Computed values

mTASK run on NbMo₁₁Al₄ (Amm2), neutral molybdenum vacancy defect (v(Mo)) (site 5 of 6), 32-atom simulation cell finished: D(E) averaged from about 0.4 eV below to about 0.4 eV above E_F = 0.489 states/eV per atom
BEEF-vdW run on antifluorite K₂IrBr₆, (111) facet, 11.7 Å thick film (remark: doubtful: it includes the strain energy of another functional's geometry) finished: surface energy = 0.13 J/m2
MACE-MPA-0 (machine-learned potential) run on RhNiSi₂ (P4mm), cobalt replacing nickel (Co(Ni)), 1 in every 8 substituted finished: energy of substitution = 0.11 eV
PET-OMat-S (machine-learned potential) run on In₇GaSe₆S₂ (P1), neutral indium vacancy defect (v(In)) (site 4 of 7), vs. pure elements, 32 atoms/cell (remark: doubtful: it includes the strain energy of another functional's geometry) finished: formation energy E_f = 1.86 eV
HSE run on ScPb₂BiO₆ (P2₁/c), neutral bismuth vacancy defect (v(Bi)), vs. pure elements, 40 atoms/cell (remark: doubtful: it includes the strain energy of another functional's geometry) finished: formation energy E_f = 5.86 eV
r²SCAN run on MgRh₂PtB (P4/mmm), gallium replacing boron (Ga(B)), 1 in every 8 substituted finished: lattice constant a = 4.110 angstrom, lattice parameter c = 4.109 angstrom, volume change per atom = 0.862 %
SOGGA run on As₂OS₂ (C2/m) finished: average electron effective mass = 0.47 m_0
HISS+SOC run on Bi₂InS₄I (C2/m), (010) facet, 5.9 Å thick film finished: theoretical direct gap E_g,dir = 1.606 eV
r²SCAN run on SrFeCoSi₂, thin (100)-oriented layer, ~12 Å thick, outermost Sr replaced by Eu (remark: doubtful) finished: net magnetization = 0.73 μ_B/atom
WC run on K₂P₃ (Fmmm) finished: theoretical HOMO-LUMO gap = 0.639 eV
AM05 run on SrNiCu₂ (R3m), (112̄0) facet, 10.3 Å thick film finished: work function Φ = 2.81 eV
mBEEF run on Y₆As₂PS₃ (P1̄), bromine replacing sulfur (Br(S)) (site 2 of 2), 1 in every 9 substituted (remark: doubtful: it includes the strain energy of another functional's geometry) finished: energy of substitution = 2.16 eV